Calculated properties

| formula | symmetry | functional | electrons per atom (filled shells, In 5p) | band centre from the Fermi level (filled shells, In 5p) [eV] |
|---|---|---|---|---|
| In4NiPr | Cmcm | DFT (r2SCAN) | 2.0 | -3.23 |